amorphous Al2O3, H on O's site, mean over sites
functional: HSE06
remark: this method missed its lab check; a learned potential made the glass
0 → +1 charge transition level above the valence band top, atoms fixed in the relaxed structure of charge state 0: 2.84 eV
unrelaxed charge transition level, energy below E_CBM, 0 → +1 in the 0 geometry: 2.63 eV
-1 → 0 charge transition level above the valence band top, atoms fixed in the relaxed structure of charge state -1: 2.55 eV
unrelaxed charge transition level, energy below E_CBM, -1 → 0 in the -1 geometry: 2.93 eV

amorphous Al53B26Na12Si9 oxide
functional: r²SCAN+rVV10
remark: a learned potential made the glass
gravimetric density: 2.566 g cm⁻³
tensile modulus: 78.014 GPa
average coordination number of the cations: 4.153
mean bond length: 1.811 angstrom
formation energy per atom (E_form): -2.933 eV atom⁻¹

amorphous As28Sb11Ge6Se43.5Te11.6
functional: r²SCAN+D3
remark: a learned potential made the glass
formation energy per atom (ΔE_f): -0.051 eV atom⁻¹

amorphous Ta86Nb14 oxide
functional: r²SCAN+rVV10
remark: a learned potential made the glass
specific mass: 7.03 g cm⁻³

Ge0.39S0.38Sb0.23 glass
functional: r²SCAN+rVV10
remark: a learned potential made the glass
specific mass: 4.37 g cm⁻³

indium tin zinc oxide glass (Sn/(In+Sn+Zn) = 0.3, Zn/(In+Sn+Zn) = 0.1)
functional: r²SCAN+rVV10
remark: a learned potential made the glass
optical dielectric constant: 4.44
static dielectric constant: 17.0

Te0.49Se0.39Ge0.12 glass
functional: r²SCAN with HSE06's shift
remark: a learned potential made the glass; this method failed a lab check: Tauc gap, between like materials
calculated Tauc-plot optical bandgap: 0.748 eV

amorphous P11Se89
functional: r²SCAN+rVV10
remark: a learned potential made the glass; this method failed its lab check; its conductivities tend to be low
Allen–Feldman thermal conductivity κ_AF at 300 K: 0.136 W/(m K)
coefficient of thermal diffusivity at 300 K: 0.106 mm²/s

Te0.78Ge0.13Ga0.09 glass
functional: a learned potential
specific mass: 5.405 g cm⁻³
atom density: 28.244 atoms/nm³
mean coordination number: 2.640

Hf0.74La0.17Si0.09O1.92 glass
functional: r²SCAN+rVV10
remark: a learned potential made the glass
harmonic heat capacity at 100 K: 0.127 J/g·K
harmonic heat capacity at 150 K: 0.185 J/g·K
harmonic heat capacity at 200 K: 0.231 J/g·K
harmonic heat capacity at 250 K: 0.265 J/g·K
harmonic heat capacity at 300 K: 0.290 J/g·K
harmonic heat capacity at 400 K: 0.323 J/g·K

Se0.68P0.12Ge0.11As0.09 glass
functional: r²SCAN+rVV10
remark: a learned potential made the glass; this method failed its lab check; its conductivities tend to be low
Allen–Feldman κ at 600 K: 0.149 W/(m K)

Hf0.53Sc0.27Si0.11Zr0.09O1.86 glass
functional: r2SCAN
remark: a learned potential made the glass
static dielectric constant: 17.385